Simulation summary

- CCF3* dissociation to CCF2* + F* at the (111) surface of iridium: rev-vdW-DF2 (remark: not checked against measurements) reaction energy (each species adsorbed separately) 0.48 eV
- gas-phase DEA reaction GeCl2Br + e⁻ → GeCl2⁻ + Br: CCSD(T)//ωB97X-D3(BJ) (remark: not checked against measurements) thermochemical threshold energy at 0 K -0.12 eV
- the reaction BH2Cl* → BH2* + Cl* on Cu(111): harmonic transition-state theory on r²SCAN+rVV10//rev-vdW-DF2 (remark: the same calculation in rev-vdW-DF2 missed its lab check on barriers) log10 of the forward rate constant in s⁻¹ (200 °C) 10.2, log10 of the forward rate constant in s⁻¹ (300 °C) 10.7, log10 of the forward rate constant in s⁻¹ (400 °C) 11.0, log10 of the backward rate constant in s⁻¹ (300 °C, per site at unit coverages) 9.7, log10 of the reaction probability per collision from the gas (300 °C) 0.0
- zinc blende GaN with Y on 16.7% of the cation sites, stress-free, one quasi-random Ga40Y8N48 cell: LDA (remark: not checked against measurements) lattice constant a 4.575 Å